DFT results

crystal	symmetry	system	theory	remark	result	measured
monoclinic CsH2N	Cm	(100) in-plane biaxial strain of +2%	r²SCAN	-	lowest optical phonon at the zone centre (negative if imaginary) 45.45 cm⁻¹; mean electronic relative permittivity 2.656; long-wavelength refractive index (mean over directions) 1.630	-
monoclinic Zn2Ge2P3Bi	C2	-	HSE	-	mean electron mass 0.10 m_e	-
trigonal GaIn6AlN8	P3m1	-	PET-OMAD-S (machine-learned potential)	-	elastic constant C44 47.10 GPa; Poisson's ratio (Hill average) 0.326; Vickers hardness (empirical estimate) 8.338 GPa; longitudinal speed of sound in a polycrystal 5.745 km/s; transverse speed of sound in a polycrystal 2.918 km/s; elastic Debye temperature 400.5 K	-
trigonal Co4S3OCl4	P3m1	-	rVV10	doubtful	hole mass (harmonic mean over directions) 2.640 m_e	-
monoclinic InSc2Y3N6	C2/m	+3.6% [010] uniaxial strain	GGA-PBEsol	-	energy relative to the unstrained cell 13.27 meV/atom; uniaxial stress, positive in tension 8.534 GPa	-
MoP2	C2/m	-3% biaxial strain in the (001) plane	TASK	doubtful: the average over energy may be far from the value at the Fermi level itself, and can even change the other way	density of states within about 0.2 eV of the Fermi level 0.162 states/eV per atom	-
orthorhombic InAu2Y2	Cmmm	-	GGA-PBEsol	-	energy of formation -0.8 eV/atom	-
tetragonal PbBeSb2	I-42d	-	HSE	-	energy of formation 0.1 eV/atom	-
trigonal Ge11Sn5	P3m1	-	SOGGA	-	density of states within about 0.4 eV of the Fermi level 0.178 states/eV per atom	-
tetragonal CoV2	I4/mcm	-	HSE03	-	density of states within about 0.2 eV of the Fermi level 0.777 states/eV per atom; shear modulus (Hill average) 57.75 GPa; Young's modulus (Hill average) 160.1 GPa; elastic constant C11 339.8 GPa; elastic constant C12 223.4 GPa; elastic constant C13 142.3 GPa	-
B1 barium oxide	-	-	GGA-PBEsol	-	shear modulus (Hill average) 37.74 GPa; Young's modulus (Hill average) 97.56 GPa; elastic constant C11 136.6 GPa; elastic constant C12 49.22 GPa; elastic constant C44 34.21 GPa; highest zone-centre vibration of the computed cell 168.2 cm⁻¹	shear modulus = 36.7 GPa, C11 = 125.7 GPa (single crystal, 293 K, ultrasonic), C12 = 48.1 GPa (single crystal, 293 K, ultrasonic), C44 = 34 GPa (NaCl structure)
CuAg	Fd-3m	-	PET-OMAD-S (machine-learned potential)	-	volume 14 Å³/atom	-